Simulation summary

Formula  Case  Theory  Remark  Result
Fd-3m germanium host with bismuth impurities at 3.12% occupancy of the Ge site (1.4×10²¹ cm⁻³)  periodic array of neutral dopants, at the undoped r2SCAN lattice, no spin-orbit coupling, conduction band edge taken at L  TASK on r2SCAN geometries  the same calculation in HSE06 missed its lab check; the Fermi level is uncertain; the sampled k-points may miss some valleys  Fermi level position with respect to the valence band edge (E$_{F}$ − E$_{v}$) 1.201 eV; absorption-edge blueshift 0.546 eV
Si(100)-(2×1):H with one H per dimer atom  reaction Si-H* + Ru(C6H6)(chd) → Si-Ru(C6H6)(chd·H)* (Ru(C6H6)(chd) = (benzene)(1,3-cyclohexadiene)ruthenium), 1.18 nm² cell, gas at 10 Pa  transition-state theory on rev-vdW-DF2//r2SCAN+rVV10  this method missed its lab check on sticking probabilities; a lower path may exist; the product can fall back, so it assumes a further step that takes 1 s; with estimated vibrations  log10 of the site-normalised net rate (s⁻¹) at 150 °C, parallel reactions not considered -11.4; log10 of the site-normalised net rate (s⁻¹) at 250 °C, parallel reactions not considered -11.1; log10 of the site-normalised net rate (s⁻¹) at 350 °C, parallel reactions not considered -11.7; log10 of the site-normalised net rate (s⁻¹) at 450 °C, parallel reactions not considered -12.2